{"compound": "bare W(110)", "system": "Cu atom (in C5H7CuO2; bonded to 2 O, and to 2 W of the surface) of the adsorbed product of the step Cu(acac)2 → Cu(acac)* + acac*, coverage 0.88 per nm²", "method": "r2SCAN+rVV10", "remark": "the product may have lower forms", "shortest bond length Cu-O [Å]": 1.97, "longest bond length Cu-O [Å]": 2.00, "shortest bond length Cu-W (to the surface) [Å]": 2.53, "longest bond length Cu-W (to the surface) [Å]": 2.60, "height above the adsorbate-free surface's top heavy atom [Å]": 2.0}
{"compound": "TiSi", "space_group": "Pnma", "system": "Co migration by the interstitial mechanism, axes b < c < a", "method": "DFT-r2SCAN", "Bader charge of Co (in the lowest state) [e]": -1.05, "magnetic moment of Co (in the lowest state) [μB]": 0, "relaxation volume (in the lowest state) [Å³]": 13.3, "shortest Co-Ti distance (in the lowest state) [Å]": 2.24, "shortest Co-Si distance (in the lowest state) [Å]": 2.30}
{"compound": "rutile GeO2", "space_group": "P42/mnm", "system": "Ag atom occupying a Ge lattice site, charge 0, spin 1/2, about D2h symmetry, nucleus: Ge with 6 O at 1.86 to 1.92 Å, 2.92 Å from the atom with the most spin, mean of 2 alike", "method": "PBEsol on HSE06 geometries", "quadrupole coupling eQVzz/h of ⁷³Ge [MHz]": -20.0, "net spin on the atom (in its Voronoi cell) [electrons]": 0.000}
{"compound": "amorphous gallium-zinc oxide (1:5 Ga:Zn)", "system": "interstitial H (charge 0; as H on metal; nearest metals Zn at 1.7 Å, Zn at 1.8 Å, Zn at 3.0 Å, Zn at 3.1 Å and Zn at 3.3 Å)", "method": "DFT-HSE06", "remark": "not checked against measurements; a learned potential made the glass", "energy relative to the mean of the two neighbouring charge states (positive if this form is never stable, counting only the hydride at -1) [eV]": 2.14}
{"compound": "amorphous indium-gallium oxide (3:1 In:Ga)", "system": "Ga atom (bonded to 4 O; 3.65 Å from the defect) at an O vacancy holding one H (charge -1; as H on metal; the missing O was bonded to 2 In and 2 Ga; nearest metals Ga at 1.8 Å, In at 2.3 Å, In at 2.6 Å, Ga at 3.4 Å and Ga at 3.5 Å)", "method": "LAK on r2SCAN geometries", "remark": "such values missed their lab check; a learned potential made the glass; the structure isn't a minimum in HSE06; it may ionize in a larger cell; metals trap two of the electrons, and in HSE06 such forms are almost never as stable as charge +1; includes a lasting rearrangement of the glass", "quadrupole coupling C_Q of ⁷¹Ga [MHz]": 22.0}
{"compound": "metal-ferroelectric-metal stack of (001)-oriented Pca2_1 Hf0.5Zr0.5O2 and Si-terminated CoSi2(001) at zero bias", "system": "8 cation planes thick, ordered alloy, fluorite-type CoSi2 strained to fit the film, abrupt single-domain model, polarization counted from cubic fluorite, with 1/2 O removed and 1/2 N added for each outermost cation at its top interface, polarized toward the top interface, at the interface that the polarization points toward", "method": "r2SCAN+rVV10", "remark": "not checked against measurements; the electrode is strained by up to 5.1%", "greatest height of the film's O beyond its outermost cations [Å]": 0.69}
{"compound": "polar orthorhombic (Pca21) HfO2 with Si on 3.12% of the cation sites and Ce on 3.12% of the cation sites", "system": "stress-free, one quasi-random Hf30SiCeO64 cell, uniform polarization reversal through the tetragonal structure", "method": "r2SCAN+rVV10", "remark": "not checked against measurements; the tetragonal structure is distorted", "switching barrier [meV per formula unit]": 38.9, "energy of the reversed state relative to the start, with the dopants left in place [meV per formula unit]": -8.6, "spontaneous polarization (half the charge switched along c) [μC/cm²]": 48.8}
{"compound": "H_i defect in amorphous Sn-Zn oxide, cation ratio Sn:Zn = 2:1", "system": "mean over sites, Fermi level at the conduction band minimum, against ½H2", "method": "DFT-HSE06", "remark": "a learned potential made the glass; not checked against measurements", "formation energy (charge +1) [eV]": -0.97, "formation energy (charge -1, counting only the hydride at -1) [eV]": 1.47}
{"compound": "interstitial H near the Ge(001)/SiO2 interface", "system": "depth 4.2 Å in Ge (interface 2), bonded to 2 Ge in charge state +1 and to 1 Ge in charge state -1", "method": "DFT-HSE06", "remark": "one site in one model", "net spin moment (charge state 0) [μB]": 1, "length of the H atom's shortest bond, to Ge (charge state 0) [Å]": 1.688, "intrinsic atomic orbital (IAO) charge of the H atom (charge state 0) [e]": -0.07, "largest Hirshfeld spin of one atom, on Ge (charge state 0) [μB]": 0.26}
{"compound": "additional cobalt atom in the amorphous Y2O3 matrix", "system": "q = -1, midgap Fermi level, mean over the most stable site in each supercell", "method": "r2SCAN+rVV10 on r2SCAN geometries", "remark": "not checked against measurements; a learned potential made the glass; charge or spin leaves the guest in some cells; the glass settled further in some cells", "solution energy (against bulk Co) [eV]": 3.18, "solution energy (against a free Co atom) [eV]": -1.71}
{"compound": "surface-hydroxylated m-HfO2(001) (7.6 OH_br/nm²)", "system": "F atom (bonded to Hf of the surface; accepting an H bond from O) of reacted F2 (split into 2 × F (on Hf)), adsorbate coverage of 0.95 per nm²", "method": "HSE06 ΔSCF on r2SCAN+rVV10 geometries", "remark": "not checked against measurements; other products may be lower", "core-level F 1s binding-energy shift (relative to F bonded to F in gaseous F2) [eV]": -7.50}
{"compound": "clean 4H-SiC (11-20)", "system": "surface Si atom (bonded to 3 C, and to C of the adsorbate; 0.1 Å above the adsorbate-free surface's top heavy atom) beside reacted GaMe3 (split into C2H6Ga (on C) and CH3 (on Si)), adsorbate coverage of 0.93 per nm²", "method": "PBEsol ΔSCF on r2SCAN+rVV10 geometries", "remark": "its lab check passed, but had no case like this; other products may be lower", "core-level Si 2p3/2 binding energy (from the vacuum level of the adsorbate-free surface, calibrated to one measured line) [eV]": 105.19, "core-level Si 2p3/2 binding-energy shift (relative to the substrate's own line) [eV]": -0.38}